Computed values

Compound & System & Functional & Remark & Screening function (0.4 Å apart) & Screening function (0.45 Å apart) & Screening function (0.5 Å apart) & Screening function (0.6 Å apart) & Screening function (0.7 Å apart) & Screening function (0.8 Å apart) \\
\hline
neutral I atom interacting with a neutral W atom in vacuum & lowest state found, E_int/Vnn, with Vnn the nuclear repulsion energy & scalar-relativistic r2SCAN & not checked against measurements & 0.0598 & 0.0466 & 0.0370 & 0.0244 & 0.0163 & 0.0111 \\